Calculated properties

formula & symmetry & method & result \\
\hline
tetragonal GaPdRuTi & No. 119 & r²SCAN & crystal density 9.428 g/cc; mean NN distance 2.663 Å; cell parameter a 4.118 Å; c 6.752 Å; avg. NN distance at the Ti site (12 neighbors) 2.746 Å \\
orthorhombic H$_4$PdSr & No. 71 & PET-OMAD-S (machine-learned potential) & formation energy -0.42 eV atom⁻¹ \\